ordered Mg$_{0.5}$Zn$_{0.5}$Pd (space group I4/mmm), neutral point defect $\mathrm{V_{Pd}}$, 32-atom cell, from the pure elements by HSE (remark: doubtful: it includes the strain energy of another functional's geometry) → formation energy 1.98 eV
Ga3Al2As5 (space group I-4m2), (100) surface, 4.0 Å film by GGA-PBEsol → surface energy 0.61 J/m2
PbBrI (space group P$\bar{6}$2m) by GGA-PBEsol → bulk modulus 39 GPa
Al4NP3 (space group R3m), Si substituting for P (site 3 of 3), 1 in 12 by PBEsol+D3(BJ) (remark: doubtful: it includes the strain energy of another functional's geometry) → substitution energy 2.38 eV